At the DD-PBE0 on HSE06 geometries level, S on O's site in monoclinic ZrO2 (space group P21/c) (charge +1, spin 1/2, on the O site with 3 Zr at a mean 2.09 Å, about C1 symmetry, nucleus: S with 2 O at 2.34 to 2.60 Å and 4 Zr at 2.45 to 2.94 Å, part of the defect and with the most spin) (remark: this charge is never the stable one) shows a ³³S quadrupolar coupling constant C$_{Q}$ of -31.7 MHz and a net spin within the atom's Voronoi cell of 0.542 electrons.

At the PBEsol on HSE06 geometries level, a S-on-O substitution paired with a Zr-on-Hf substitution in monoclinic hafnia (space group P2$_{1}$/c) (charge +1, spin 1/2, on the O site with 3 Hf at a mean 2.08 Å, about C1 symmetry, nucleus: S with 2 O at 2.35 to 2.58 Å, 3 Hf at 2.43 to 2.78 Å and 1 Zr at 2.89 Å, part of the defect and with the most spin) (remark: this charge is never the stable one) shows a ³³S quadrupolar coupling constant C$_{Q}$ of -28.8 MHz and a net spin within the atom's Voronoi cell of 0.488 electrons.

According to DFT-HSE06, a S-on-O substitution paired with a S-on-O substitution in β-gallium(III) oxide (space group C2/m) (charge +1, spin 1/2, on the O site with 3 Ga at a mean 1.91 Å and the O site with 3 Ga at a mean 1.91 Å, about Ci symmetry, nucleus: S with 3 Ga at 2.22 to 2.36 Å and 1 S at 2.44 Å, part of the defect and with the most spin, mean of 2 alike) (remark: this charge is never the stable one) has a ³³S quadrupolar coupling constant C$_{Q}$ of -20.0 MHz, a η of 0.60, a net spin within the atom's Voronoi cell of 0.369 electrons, a s-projected spin magnetization within the atom's PAW sphere of 0.027 electrons, a l = 1 component of the spin population in the atom's PAW sphere of 0.233 electrons and a N$_{d}$↑ − N$_{d}$↓ in the atom's PAW sphere of 0.008 electrons.

According to DD-PBE0 on HSE06 geometries, a Be-on-Si substitution paired with a S-on-C substitution in 4H-silicon carbide (4H polytype, charge +1, spin 1/2, on the hexagonal site of Si and the quasi-cubic site of C, about C1 symmetry, nucleus: S with 1 Be at 2.09 Å and 3 Si at 2.17 to 2.19 Å, part of the defect, 3.08 Å from the atom with the most spin) has a ³³S quadrupolar coupling constant C$_{Q}$ of 9.61 MHz and a net spin within the atom's Voronoi cell of 0.024 electrons.